Simulation summary

Formula; System; Theory; Remark; Surface segregation energy from a substitutional site in bulk Cu, solute at its most stable site on either fracture surface (negative if bound) [eV]
Al in the fcc-Cu Σ9(111)/(-1-15)[1-10] asymmetric tilt GB; solute coverage of one atom per 1.00 nm²; r2SCAN; not checked against measurements; -0.16